First-principles data

Calculations on Sr3LaPt8 (R3m) with r2SCAN yield a CIE L* of 81, a CIE 1976 a* coordinate of -2, a b* of 13 and a CIELAB chroma of 13.
With r2SCAN, we obtain for Ba4AgAu (P4/mmm) a CIE L* of 71, a CIE 1976 a* coordinate of 3, a b* of 39 and a CIELAB chroma of 39.
Calculations on RhCuSi (P4/nmm) with r2SCAN yield a CIE L* of 79, a CIE 1976 a* coordinate of 0.00, a b* of -2 and a CIELAB chroma of 2.
With r2SCAN, we obtain for Sc₂Ir₄AlSi₃ (P4̄m2) a CIE L* of 74, a CIE 1976 a* coordinate of 3, a b* of -2 and a CIELAB chroma of 4.
With r2SCAN, we obtain for Y₂PtGe₆ (Amm2) a CIE L* of 80, a CIE 1976 a* coordinate of 1, a b* of 3 and a CIELAB chroma of 3.
With r2SCAN, we obtain for Ca3Rh2In3 (P-62m) a CIE L* of 80, a CIE 1976 a* coordinate of -2, a b* of -4 and a CIELAB chroma of 4.
With r2SCAN+rVV10, we obtain for LaSe₂S (Cmcm) a CIE L* of 83, a CIE 1976 a* coordinate of 0.00, a b* of 15 and a CIELAB chroma of 15.
Calculations on FeCuAl₂ (P4/mmm) with r2SCAN yield a CIE L* of 74, a CIE 1976 a* coordinate of 5, a b* of 6 and a CIELAB chroma of 8.
Calculations on Sc₄IrAg (F4̄3m) with r2SCAN yield a CIE L* of 82, a CIE 1976 a* coordinate of -5, a b* of 7 and a CIELAB chroma of 9.
With r2SCAN, we obtain for AgGaAl2 (R-3m) a CIE L* of 91, a CIE 1976 a* coordinate of -1, a b* of -1 and a CIELAB chroma of 2.
With r2SCAN+rVV10, we obtain for La4SnSeS2 (P2/m) a CIE L* of 63, a CIE 1976 a* coordinate of 4, a b* of 3 and a CIELAB chroma of 5.
With r2SCAN, we obtain for CmRhIr (Imma) a CIE L* of 84, a CIE 1976 a* coordinate of 0.00, a b* of 5 and a CIELAB chroma of 5.
Calculations on La₄CuAu₃ (Pmm2) with r2SCAN yield a CIE L* of 81, a CIE 1976 a* coordinate of 0.00, a b* of 18 and a CIELAB chroma of 18.
With r2SCAN, we obtain for Sr₃ZnGa₂ (Cmmm) a CIE L* of 83, a CIE 1976 a* coordinate of 2, a b* of 1 and a CIELAB chroma of 2.
With r2SCAN+rVV10, we obtain for Cs3Hg2CdBr9 (P-3m1) a CIE L* of 44, a CIE 1976 a* coordinate of 1, a b* of -3 and a CIELAB chroma of 3.
Calculations on CuAg₂Au₆ (C2/m) with r2SCAN yield a CIE L* of 86, a CIE 1976 a* coordinate of 6, a b* of 19 and a CIELAB chroma of 20.
With r2SCAN, we obtain for V₁₂WGe₃ (Pmmm) a CIE L* of 82, a CIE 1976 a* coordinate of 1, a b* of 1 and a CIELAB chroma of 1.
With r2SCAN, we obtain for NbRh3Sn2 (Imma) a CIE L* of 78, a CIE 1976 a* coordinate of 1, a b* of 0.00 and a CIELAB chroma of 1.
Calculations on La₂YSe₃ (P3̄m1) with r2SCAN+rVV10 yield a CIE L* of 66, a CIE 1976 a* coordinate of 3, a b* of 28 and a CIELAB chroma of 29.
Calculations on CaSc₅Pd₆ (Cmmm) with r2SCAN yield a CIE L* of 73, a CIE 1976 a* coordinate of 8, a b* of 17 and a CIELAB chroma of 19.
With r2SCAN, we obtain for Ag₈Te₂S (C2/m) a CIE L* of 67, a CIE 1976 a* coordinate of -4, a b* of 0.00 and a CIELAB chroma of 4.
With r2SCAN, we obtain for SrMg₄Ga₄ (P4₂/nmc) a CIE L* of 86, a CIE 1976 a* coordinate of 0.00, a b* of 1 and a CIELAB chroma of 1.
With r2SCAN, we obtain for Y₅Rh₄Au (P4/mmm) a CIE L* of 72, a CIE 1976 a* coordinate of 14, a b* of 12 and a CIELAB chroma of 19.
With r2SCAN, we obtain for In₂Ga (C2/m) a CIE L* of 95, a CIE 1976 a* coordinate of -1, a b* of -1 and a CIELAB chroma of 1.